Calculated properties

Task: estimate the binary-encounter-Bethe (BEB) theory on G0W0 levels//ωB97X-D3(BJ) result for gaseous GaF2 (name: gallium difluoride) (remark: not checked against measurements).
Answer: electron-impact total ionization cross section (TICS) at 100 eV 5.43 Å², electron-impact total ionization cross section (TICS) at 200 eV 5.03 Å², electron-impact total ionization cross section (TICS) at 500 eV 3.47 Å² and electron-impact total ionization cross section (TICS) at 1000 eV 2.28 Å²

Q: What does binary-encounter-Bethe (BEB) theory on G0W0 levels//ωB97X-D3(BJ) give for gaseous Mg(OAc)2 (name: bis(acetato)magnesium) (remark: not checked against measurements)?
A: The electron-impact total ionization cross section (TICS) at 100 eV is 17.3 Å², the electron-impact total ionization cross section (TICS) at 200 eV is 14.4 Å², the electron-impact total ionization cross section (TICS) at 500 eV is 8.80 Å² and the electron-impact total ionization cross section (TICS) at 1000 eV is 5.42 Å².

Task: estimate the binary-encounter-Bethe (BEB) theory on G0W0 levels//ωB97X-D3(BJ) result for gaseous SiCl3(OtBu) (name: (tert-butoxy)trichlorosilane) (remark: not checked against measurements).
Answer: electron-impact total ionization cross section (TICS) at 100 eV 24.5 Å², electron-impact total ionization cross section (TICS) at 200 eV 19.3 Å², electron-impact total ionization cross section (TICS) at 500 eV 11.2 Å² and electron-impact total ionization cross section (TICS) at 1000 eV 6.77 Å²

Q: What does binary-encounter-Bethe (BEB) theory on G0W0 levels//ωB97X-D3(BJ) give for gaseous MeSO3H (name: methanesulfonic acid) (remark: not checked against measurements)?
A: The electron-impact total ionization cross section (TICS) at 100 eV is 10.3 Å², the electron-impact total ionization cross section (TICS) at 200 eV is 8.78 Å², the electron-impact total ionization cross section (TICS) at 500 eV is 5.42 Å² and the electron-impact total ionization cross section (TICS) at 1000 eV is 3.35 Å².

Task: estimate the binary-encounter-Bethe (BEB) theory on G0W0 levels//ωB97X-D3(BJ) result for gaseous ZnF(OH) (name: fluoro(hydroxo)zinc) (remark: not checked against measurements).
Answer: electron-impact total ionization cross section (TICS) at 100 eV 6.11 Å², electron-impact total ionization cross section (TICS) at 200 eV 5.74 Å², electron-impact total ionization cross section (TICS) at 500 eV 4.00 Å² and electron-impact total ionization cross section (TICS) at 1000 eV 2.64 Å²

Task: estimate the binary-encounter-Bethe (BEB) theory on G0W0 levels//ωB97X-D3(BJ) result for gaseous Nb(vinyl)Cl4 (name: tetrachloro(vinyl)niobium) (remark: not checked against measurements).
Answer: electron-impact total ionization cross section (TICS) at 100 eV 22.5 Å², electron-impact total ionization cross section (TICS) at 200 eV 17.5 Å², electron-impact total ionization cross section (TICS) at 500 eV 10.0 Å² and electron-impact total ionization cross section (TICS) at 1000 eV 6.03 Å²